DFT results

When BiCdInCl6 in P-31c, No. 163 is calculated with r²SCAN+rVV10, the formation energy is -1.23 eV per atom.